Simulation summary

Q: What does LAK + a Boltzmann-Landauer line model give for a polycrystalline C54 TiSi2 interconnect line with a 1 nm nonconducting liner (trench twice as deep as wide, 295 K, diffuse (p = 0) walls, grain length equal to conductor width) (remark: not checked against measurements; some of the line model's inputs missed their lab checks)?
A: The linear resistance (R per unit length) of the line in a 8 nm wide trench is 6470 Ω/μm, the linear resistance (R per unit length) of the line in a 10 nm wide trench is 3060 Ω/μm, the linear resistance (R per unit length) of the line in a 15 nm wide trench is 864 Ω/μm, the linear resistance (R per unit length) of the line in a 20 nm wide trench is 376 Ω/μm, the linear resistance (R per unit length) of the line in a 50 nm wide trench is 34.2 Ω/μm and the linear resistance (R per unit length) of the line in a 12 nm wide trench is 1710 Ω/μm.

Task: estimate the r2SCAN + a Boltzmann-Landauer line model result for a polycrystalline fluorite NiSi2 interconnect line with a 2 nm nonconducting liner (trench twice as deep as wide, 295 K, diffuse (p = 0) walls, grain length equal to conductor width) (remark: not checked against measurements; some of the line model's inputs missed their lab checks; the grain boundaries' resistance may not be converged).
Answer: linear resistance (R per unit length) of the line in a 10 nm wide trench 8600 Ω/μm, linear resistance (R per unit length) of the line in a 15 nm wide trench 1830 Ω/μm, linear resistance (R per unit length) of the line in a 20 nm wide trench 696 Ω/μm and linear resistance (R per unit length) of the line in a 50 nm wide trench 49.1 Ω/μm